Computed values

MoW₃ReS₉Te (Cm, #8) by DFT (r2SCAN) => net magnetic moment 0.06 μB/atom
NiCu (C2/m), (001) surface, 11.5 Å film by DFT (LDA) => net magnetic moment 0.09 μB/atom
Pd2Ni, (001) film, about 12 Å thick ({110} on the underlying cubic axes), with Rh for the outermost Pd by DFT (r2SCAN) => net magnetic moment 0.79 μB/atom
CoPt₅ (P-62m, #189), (10-10)-oriented surface, film thickness 8.2 Å by hybrid DFT (HSE06) => net magnetic moment 0.86 μB/atom